First-principles data

AlBNP (P3m1), -1% [1-100] uniaxial strain by HSE06 => computed smallest direct gap 2.232 eV
YRuO3 (Pnma), +2.4% biaxial strain in the (010) plane by MACE-MPA-0 (machine-learned potential) => volume 12 Å³/atom